Simulation summary

When Ag2Au8Pd (C2/m, no. 12) is calculated with r2SCAN, the nearest-neighbour spacing d(Au–Au) is 2.87 Å, the NN Pd–Au separation is 2.87 Å and the NN Ag–Au separation is 2.88 Å.
When AuMgZr2 (P4mm, no. 99) is calculated with r2SCAN, the NN Mg–Au separation is 2.81 Å, the NN Zr–Au separation is 2.97 Å and the nearest-neighbour spacing d(Zr–Zr) is 3.14 Å.
We ran r2SCAN on Co2NiPd8 (C2/m, no. 12) and found that its NN Co–Pd separation is 2.62 Å and its NN Ni–Pd separation is 2.64 Å.
We ran r2SCAN on Sr2Ni3PdAs4 (P-4m2) and found that its NN Ni–As separation is 2.41 Å, its NN Pd–As separation is 2.53 Å and its NN Sr–As separation is 3.22 Å.
When Y2RuSnC (P4/mmm) is calculated with r2SCAN, the NN Ru–C separation is 1.99 Å, the NN Y–C separation is 2.49 Å and the NN Y–Sn separation is 3.19 Å.
When CaNi3P2 (C2/m, no. 12) is calculated with r2SCAN, the NN Ni–P separation is 2.17 Å and the NN Ca–P separation is 2.81 Å.
We ran r2SCAN on SrMg2Ge2 (I4/mmm) and found that its nearest-neighbour spacing d(Ge–Ge) is 2.59 Å, its NN Mg–Ge separation is 2.75 Å and its NN Sr–Ge separation is 3.45 Å.
We ran r²SCAN+rVV10 on CuPaRbS3 (Cmcm, no. 63) and found that its NN Cu–S separation is 2.31 Å, its NN Pa–S separation is 2.73 Å and its NN Rb–S separation is 3.31 Å.
We ran r2SCAN on CaLa2Ru (P2_1/m, no. 11) and found that its NN La–Ru separation is 2.75 Å and its nearest-neighbour spacing d(Ca–Ca) is 3.86 Å.
We ran r2SCAN on Cu4GaZn3 (P4/mmm, no. 123) and found that its NN Cu–Ga separation is 2.54 Å and its NN Cu–Zn separation is 2.54 Å.
When ScCu6Zn6 (Immm) is calculated with r2SCAN, the nearest-neighbour spacing d(Cu–Cu) is 2.43 Å, the NN Cu–Zn separation is 2.47 Å and the NN Sc–Zn separation is 2.89 Å.
We ran r2SCAN on Al4La3Zn4 (Immm, no. 71) and found that its NN Zn–Al separation is 2.55 Å and its NN La–Zn separation is 3.24 Å.